DFT results

According to optB88-vdW//rev-vdW-DF2, the reaction Co(Me-amd)2* → Co(CH3NC(CH2)NCH3)(Me-amd)* + H* on Si-terminated CoSi2(111) precovered with 2.0 Me-amd per nm² (1.49 nm² cell, Me-amd: N,N'-dimethylacetamidinate) (remark: the same calculation in rev-vdW-DF2 missed its lab check on clean surfaces' barriers; the layer rearranges into a higher form than its reference, and a lower one may exist) has an activation barrier from the adsorbed reactant of 0.74 eV, an energy of the transition state relative to the gas-phase reactant of -2.01 eV and an energy of the transition state less that on the clean surface, both relative to the gas of 1.26 eV.

According to rev-vdW-DF2, CH2NH* → CHNH* + H*, Al/Cu-terminated θ-CuAl2(101) (remark: this method missed its lab check) has an activation barrier from the adsorbed reactant of 1.15 eV and an energy of the transition state relative to the gas-phase reactant of -0.51 eV.

According to r2SCAN+rVV10//rev-vdW-DF2, the dissociation of adsorbed Ta(CH3)3Cl2 into adsorbed Ta(CH3)3Cl and Cl on the I-covered, Si-terminated TaSi2(10-12) surface (6.5 I nm⁻²) (A = 1.53 nm²) (remark: the same calculation in rev-vdW-DF2 missed its lab check on clean surfaces' barriers; the surface itself rearranges; an adsorbed state may be short-lived; the saddle has no imaginary mode on a rigid slab; the layer rearranges into a higher form than its reference, and a lower one may exist; the search may have missed a lower arrangement of the layer; the saddle is mainly another motion than the bond's breaking) has an activation barrier from the adsorbed reactant of 1.70 eV.

At the rev-vdW-DF2 level, the reaction Rh(acac)(cod)* → Rh(acac)* + cod* on Rh(111) precovered with 1.3 acac per nm² (1.57 nm² cell, acac: acetylacetonate, cod: 1,5-cyclooctadiene) (remark: this method missed its lab check on clean surfaces' barriers) shows an activation barrier from the adsorbed reactant of 2.28 eV and an energy of the transition state relative to the gas-phase reactant of -0.08 eV.

According to r2SCAN+rVV10//rev-vdW-DF2, the reaction HCOOH* → HCO* + OH* on Ru(0001) precovered with 2.9 tmm per nm² (1.02 nm² cell, tmm: trimethylenemethane) (remark: the same calculation in rev-vdW-DF2 missed its lab check on clean surfaces' barriers) has an activation barrier from the adsorbed reactant of 0.24 eV and an energy of the transition state less that on the clean surface, both relative to the gas of 0.16 eV.

At the optB88-vdW//rev-vdW-DF2 level, the dissociation of adsorbed SiHF into adsorbed SiF and adsorbed H on the Si-terminated (021) surface of ZrSi2 (c < a < b setting) (remark: the same calculation in rev-vdW-DF2 missed its lab check; the barrier may be too low, as DFT didn't follow the whole path) shows an activation barrier from the adsorbed reactant of 0.25 eV.

According to RPBE//rev-vdW-DF2, the bond scission step CoCl2* → CoCl* + Cl* on the Co/Si-terminated (100) facet of CoSi at an initial coverage of 15.4 H* per nm² (A = 1.17 nm²) (remark: the barrier may be too high, as the path starts above the reactants' lowest state) has an activation barrier from the adsorbed reactant of 0.63 eV, an energy of the transition state relative to the gas-phase reactant of -0.87 eV and an energy of the transition state less that on the clean surface, both relative to the gas of 1.24 eV.

At the RPBE//rev-vdW-DF2 level, the reaction CH2CH* → C2H2* + H* on Al/Ru-terminated RuAl(110) (remark: the saddle is mainly another motion than the bond's breaking) shows an activation barrier from the adsorbed reactant of 0.51 eV.

At the r2SCAN+rVV10//rev-vdW-DF2 level, the reaction Al(acac)* → Al* + acac* on Al/Cu-terminated η2-CuAl(001) (axes b < c < a) (acac: acetylacetonate) (remark: the same calculation in rev-vdW-DF2 missed its lab check; DFT didn't follow the whole path) shows an activation barrier from the adsorbed reactant of 1.34 eV.

At the optB88-vdW//rev-vdW-DF2 level, CF3C(O)2CHC(CF3)O(a) → CF3C(O)2CC(CF3)O(a) + H(a) on the Ir(100) facet (remark: the same calculation in rev-vdW-DF2 missed its lab check) shows an activation barrier from the adsorbed reactant of 0.68 eV.

According to r2SCAN+rVV10//rev-vdW-DF2, SiHBr3* dissociation to SiHBr2* and Br* on Mo/Si-terminated t-MoSi2(110) (remark: the same calculation in rev-vdW-DF2 missed its lab check; it probably has a faster way to split; the saddle is mainly another motion than the bond's breaking; further bonds break past the saddle) has an activation barrier from the adsorbed reactant of 0.30 eV and an energy of the transition state relative to the gas-phase reactant of -2.01 eV.

At the r2SCAN+rVV10//rev-vdW-DF2 level, the reaction SiH3N(CH3)2* → SiH2N(CH3)2* + H* on Ru/Si-terminated CsCl-type RuSi(110) precovered with 3.1 PF3 per nm² (0.97 nm² cell) (remark: the same calculation in rev-vdW-DF2 missed its lab check on clean surfaces' barriers) shows an activation barrier from the adsorbed reactant of 0.28 eV, an energy of the transition state relative to the gas-phase reactant of -1.44 eV and an energy of the transition state less that on the clean surface, both relative to the gas of 0.71 eV.